Crystal & Space group & System & Functional & Result \\
\hline
monoclinic W₁₅InB₁₆(51-1) surface & C2 & - & r2SCAN & specific surface energy 2.08 J m-2 \\
tetragonal Ru₅In₂Ga₉ & I4/mmm & - & r2SCAN & ΔE_f -0.18 eV atom⁻¹ \\
monoclinic Sr₃Ga₃N₅ & C2/c & - & r2SCAN & calculated electronic band gap 1.79 eV \\
Y4AlN3 & P63/mmc & (21-30) surface & r2SCAN+rVV10 & workfunction 2.58 eV \\
Gd2CoGa4Ge2 & I4/mmm & - & r2SCAN & compression modulus 91 GPa \\
RhBiSb & P21/c & (100) surface & RPBE & specific surface energy 0.54 J m-2 \\
monoclinic HfO2 & P21/c & Ti on Hf's site & the study of a defect in HSE06 (with r2SCAN's lattice and size correction) & E_C − E_D (HSE06) 5.08 eV; defect acceptor ionization energy E_A − E_V calculated with HSE06 3.60 eV; depth of the deepest CTL from the closest band edge (HSE06 hybrid functional) 2.12 eV \\
hexagonal Ni₂HfSi & P6₃/mmc & - & r2SCAN & density 10.00 g cm⁻³; crystal binding energy relative to isolated atoms 5.86 eV atom⁻¹; DOS(E_F) 0.65 per eV per atom \\
Pb5Zr4TiO15 & Cm & (010) surface & r2SCAN & specific surface energy 1.16 J m-2 \\
tetragonal Ag₃SbTe₄ & I-42m & - & r2SCAN+rVV10 & ΔE_f -0.01 eV atom⁻¹ \\
DyPt2In & P63/mmc & - & r2SCAN & ΔE_f -1.10 eV atom⁻¹ \\
cubic Mn₃SnC & Pm-3m & - & r2SCAN & ΔE_f -0.09 eV atom⁻¹ \\
tetragonal Pr₃Si₂(310) surface & P4/mbm & - & r2SCAN & specific surface energy 1.05 J m-2 \\
tetragonal Ag₃Hg₂In₃Te₈ & P-4 & - & HSE06 & calculated smallest direct band-gap energy E_g,dir 0.69 eV; calculated band-gap energy (incl. SOC) 0.44 eV \\
monoclinic Ba₈Ca₈La₈Bi₇NbO₄₈ & C2/m & - & r2SCANh & calculated band-gap energy (incl. SOC) 3.67 eV; density 6.62 g cm⁻³; energy relative to competing phases 14 meV per atom \\
rhombohedral CdAlSbTe & R3m & - & a fit to the RPA's screening (on r2SCAN's bands) & inverse screening length μ 1.13 Å⁻¹ \\